Calculated properties

AlAs, holes by r2SCAN + SOC => maximum power factor per unit relaxation time (PF/τ) for Seebeck magnitudes ≥ 100 μV/K at 300 K 9.6 ×10¹⁰ W/(m K² s), maximum power factor per unit relaxation time (PF/τ) for Seebeck magnitudes ≥ 100 μV/K at 600 K 39 ×10¹⁰ W/(m K² s)
Rb2B12H12 (Fm-3), holes by r2SCAN + SOC (remark: The holes are so heavy that they may hop rather than move in bands, which the calculation assumes) => (S²σ/τ)_max at T = 300 K 9.1 ×10¹⁰ W/(m K² s), (S²σ/τ)_max at T = 600 K 13 ×10¹⁰ W/(m K² s), (S²σ/τ)_max at T = 900 K 15 ×10¹⁰ W/(m K² s)